Calculated properties

Formula  System  Functional  Remark  Result
wurtzite AlN  Si at the N position (Si_N), total magnetization (μB): 1 for q = 0, 0 for q = -1  DD-r2SCAN  such barriers missed their lab check, and real ones can be far lower  classical barrier for electron capture at charge state 0 (configuration-coordinate diagram) 2.10 eV; activation barrier for capture of an electron at charge 0, Marcus model 2.07 eV
otherwise clean Si(001)-2×1, strained by +3.0% in its plane  reaction BH2* → BH* + H* (decomposition of an adsorbed fragment; the group's H moves to a surface Si atom that is three or more bonds from its site, and its B atom bonds to a surface Si atom that is two bonds from its site) at the two atoms of one dimer (Si-BH2 and Si-H), 2.51 nm² cell  HSE06-D3(BJ)//r2SCAN+rVV10  r2SCAN+rVV10 missed its lab check on barriers; a bare dimer is flat rather than buckled in some state; a spin crossing wasn't calculated; its electronic state is in doubt; on this stretched face a flat dimer may be lower; the surface rearranged as it relaxed  activation energy of the reverse reaction 2.66 eV
the intermediate in the aqueous cleavage of the Si-Br bond of SiH2(SiH3)-Br (a cluster model of silicon after a halogen's etch) by water  3 further explicit waters, in pure water, associative path; at this point: adduct  ωB97M-V/SMD//B3LYP-D4  -  Wiberg index of the scissile Si–Br bond to the leaving group 0.38; IAO atomic charge at the Si centre 0.69 e; leaving Br atom charge (IAO) -0.69 e; Si-O WBO (newly formed bond) 0.44
gaseous ScCp  name: (cyclopentadienyl)scandium  ωB97M-V//ωB97X-D3(BJ)  -  Sc 4s weight in the hole orbital created by vertical ionization 86 %; proportion of the orbital vacated on vertical ionisation lying outside the occupied shells of the free atoms 10 %; RMS radius of the orbital vacated by vertical ionization 2.1 Å
amorphous multicomponent oxide with In, Ga and Zn cations in a mole ratio of 2:1:3  O atom (bonded to 2 In, 1 Ga and 1 Zn; 2.97 Å from the defect) at interstitial H (charge +1; as a hydroxyl; nearest metals Zn at 2.5 Å, In at 2.7 Å, In at 2.7 Å, In at 2.7 Å and Zn at 2.9 Å)  r2SCAN meta-GGA  not checked against measurements; a learned potential made the glass; includes a lasting rearrangement of the glass; without the cell's charged background, about 0.2 eV higher per unit of positive charge; with the core hole its sign may differ  initial-state O 1s core-level binding energy shift relative to the O average in the defect-free film 0.38 eV; initial-state chemical shift of the O 1s XPS binding energy from the same atom's defect-free value 0.13 eV
CF* → C* + F* on Cu(111)  -  optB88-vdW//rev-vdW-DF2  not checked against measurements  reaction energy at infinite separation of the adsorbed species 0.61 eV
dissociative ionization of gaseous SeH(SiH3) by electron impact to give SeH + SiH3⁺ + 2 e⁻  -  PBE0-D3(BJ)//ωB97X-D3(BJ)  not checked against measurements  0 K thermochemical limit for the reaction 11.40 eV
rutile (TiO2)  Cr at an interstitial site (Cr_i)  DD-RSH-CAM  a lower state may be missing; this method missed its lab check on levels  0–0 transition energy for electron capture starting from charge state +4 3.02 eV; reorganisation energy λ for electron capture by a centre of charge +4 0.98 eV; mean phonon energy of the q → q − 1 electron-capture transition with q = +4 89 meV; lower limit on the Huang–Rhys factor for electron capture by a center of charge +4 11.0; classical nonradiative multiphonon (NMP) barrier for electron capture in charge state +4 1.07 eV; peak photon energy emitted if electron capture by the +4 charge state is radiative 2.04 eV
amorphous phase of InGaZnO4 (270 K/ps quench)  O atom (bonded to 2 In and 2 Ga; 3.90 Å from the defect) at an O vacancy (charge +2; the missing O was bonded to 1 In, 2 Ga and 1 Zn; nearest metals Ga at 2.1 Å, In at 2.2 Å, Ga at 2.3 Å, Zn at 2.4 Å and Ga at 3.6 Å)  LAK on r2SCAN geometries  such values missed their lab check; a learned potential made the glass  C_Q (e²qQ/h) of ¹⁷O 1.69 MHz
elementary reaction SiH2N(CH3)2* → N(CH3)2* + SiH2* on the Sc–Si termination of ScSi(010) (indices for a cell with c < a < b)  -  optB88-vdW//rev-vdW-DF2  the same calculation in rev-vdW-DF2 missed its lab check; the program warned about an electronic state; no saddle, as the path falls straight to the products  barrier along the proposed path, relative to the adsorbed reactant 0.26 eV
Pbcn-phase HfO2 with Ti substituting 6.25% of the cations  in-plane lattice fixed to the polar phase's (111) plane at +3% biaxial strain, most stable orientation of this phase, one Hf30Ti2O64 special quasirandom structure  r2SCAN+rVV10  -  average Bader charge per Ti atom 2.38 e; average Bader charge per Hf atom 2.74 e; average Bader charge per O atom -1.36 e
an interstitial O2 molecule in amorphous In-Zn oxide (In:Zn = 1:3)  charge -2, as a peroxide ion, with O bonded to Zn at 1.98 Å, Zn at 2.09 Å, In at 2.58 Å, and O bonded to Zn at 2.16 Å, Zn at 2.27 Å, Zn at 2.41 Å, In at 2.42 Å  r2SCAN meta-GGA  a learned potential made the glass  bond length d(O-O) 1.507 Å; highest harmonic wavenumber of the defect with the host atoms frozen 801 cm⁻¹; mean Bader atomic charge Q_B of the specified O atoms -0.72 e
OSG (SiCOH) with two methyl groups per three Si atoms (modeled as Si27C18O45H54)  reaction Si-O + HBr → Si-Br + H-O of one molecule with one Si-O bond, for the bond with the lowest-lying transition state identified  PBE0-D3(BJ) on r2SCAN+rVV10 geometries  barely checked against measurements; the glass is a bond-switching model; probably about 0.2 eV too low, to judge by coupled cluster on molecules  reaction barrier measured from the molecule's most stable state beside the bond 0.84 eV
gaseous CF3COMe  name: 1,1,1-trifluoroacetone  ωB97M-V//ωB97X-D3(BJ)  -  vertical ionization energy 10.84 eV; adiabatic ionisation energy 10.44 eV; electron affinity (adiabatic) 0.17 eV
gas-phase reaction MoO2Et2 → MoO2Et + Et  -  PBE0-D3(BJ)  -  interatomic distance from molybdenum to the carbon atom of the leaving ligand in the reactant 2.105 Å; total Wiberg-Mayer bond order to the dissociating ligand 0.81; relaxed bond force constant k_relaxed for the bond that dissociates 221 N/m; Bader charge of the leaving ligand in the reactant -0.32 e; vertical electronic dissociation energy (unrelaxed fragments) 325 kJ/mol
*MoO2I2 + *H → *MoO2I + *HI on Mo(110)  -  harmonic transition-state theory on rev-vdW-DF2  this method missed its lab check on barriers; a bond is so stretched that an adsorbate may be little more than its pieces; no saddle, and the path may rise further  log10 of the reverse rate constant in s⁻¹ at 300 °C, per site at unit coverages 11.4
gas-phase dissociative ionization e⁻ + Sn(CH2SiMe3)Cl3 → Sn(CH2SiMe3)Cl2 + Cl⁺ + 2 e⁻  -  B2GP-PLYP-D3(BJ)//ωB97X-D3(BJ)  not checked against measurements  0 K thermochemical limit for the reaction 16.60 eV
SiH3SiH2 adsorbate on a tetragonal MoSi2(112) slab with Si termination and a pre-existing O adlayer of 12.1 atoms nm⁻²  slab cell with a surface area of 1.24 nm²  RPBE//rev-vdW-DF2  the same calculation in rev-vdW-DF2 missed its lab check on clean surfaces; the surface itself rearranges; the layer has a lower arrangement that the search missed; may include a further rebuilding of the surface  reaction energy of formation from gaseous SiH4 and gaseous H2 0.47 eV; change in adsorbate binding energy from the clean surface (positive = weakened, negative = strengthened) 0.84 eV
SiO2  O primary knock-on atom (PKA), α-quartz lattice, CN = 2 (Si), N_atoms = 180, T = 0 K, angle of recoil to [000-1] ≈ 3°, to an outward bond vector = 45°, impact parameter b = 1.2 Å for Si at 1.1 Å along the recoil direction, E_PKA = 20.6 eV, single run  HSE06 on r2SCAN geometries  not checked against measurements  stored defect energy after relaxation 9.65 eV
phosphosilicate glass with one P to eight Si (modelled as Si32P4O74)  reaction Si-O + HBr → Si-Br + H-O of one molecule with one Si-O bond, at one 1.63 Å bond picked for a low transition state, with the attacked Si bonded to 4 O, and the leaving O to 2 Si at an angle of 127° to the bond, at the transition state  r2SCAN+rVV10  the glass is a bond-switching model  Bader charge on the attacked Si atom 3.20 e; AIM charge on the departing oxygen atom -1.55 e; Bader charge on the Br atom of the molecule -0.62 e; Bader charge of the transferred hydrogen 0.61 e
gas-phase dissociative ionization e⁻ + GaMe(CF3) → GaMe + CF3⁺ + 2 e⁻  -  ωB97M-V//ωB97X-D3(BJ)  not checked against measurements  0 K thermochemical limit for the reaction 10.36 eV
an isolated pair of neutral B and Ar atoms  lowest electronic state found, relative to the separate atoms  scalar-relativistic LDA  not checked against measurements  E_int at R = 2.2 Å 0.074 eV; E_int at R = 2.4 Å -0.056 eV; E_int at R = 2.6 Å -0.104 eV; E_int at R = 2.8 Å -0.110 eV; E_int at R = 3 Å -0.097 eV
HfCl4 on the hydroxylated (0001) face of alpha-phase Al2O3 bearing 15.3 bridging OH nm⁻²  non-dissociative adsorption, θ = 0.73 nm⁻²  r2SCAN+rVV10 in VASP  not checked against measurements  E_ad (negative values indicate attraction to the surface) -2.70 eV
the gas-phase reaction Si(OCH3)3(CH2CH2CH3) + cyclo[OSiH2OSiH2OSiH2] → Si(OCH3)2(CH2CH2CH3)(OSiH2OSiH2OSiH2OCH3)  second reactant: a molecular model of a siloxane ring of three Si; surface modeled: silica  transition-state theory with Eckart tunneling on PW6B95-D3(BJ)//ωB97X-D3(BJ)  not checked against measurements; a lower saddle may exist  decadic logarithm of the reaction rate constant in cm³ per molecule per second at 100 °C in the high-pressure limit -21.8; decadic logarithm of the reaction rate constant in cm³ per molecule per second at 200 °C in the high-pressure limit -20.8; decadic logarithm of the reaction rate constant in cm³ per molecule per second at 300 °C in the high-pressure limit -20.1; decadic logarithm of the reaction rate constant in cm³ per molecule per second at 400 °C in the high-pressure limit -19.5